Calculated properties

orthorhombic MoNi (Pmma, orthorhombic) ([001], [100] shear strain component = +2.25%) was studied in PET-MAD-S 1.6 (machine-learned potential), where its energy relative to the unstrained structure equals 2.094 meV/atom and its shear stress component equals 2.320 GPa.
monoclinic TlSbF4 (C2, monoclinic) (-2% equibiaxial strain in (001)) was studied in DFT-r2SCAN, where its energy relative to the unstrained structure equals 1.250 meV/atom and its average of the two in-plane principal stresses (tension taken as positive) equals -0.526 GPa.